1. CH<sub>3</sub>CH(CH<sub>3</sub>)OH on O/Mo(110) at an O precoverage of 10.7 atoms/nm², slab cell with a surface area of 1.12 nm²: rev-vdW-DF2 (remark: the layer has a lower arrangement that the search missed) shortest O-Mo distance (adsorbate O, surface Mo) 2.32 Å, intra-adsorbate C–C bond length 1.51 Å, d(C–O) in the adsorbate 1.51 Å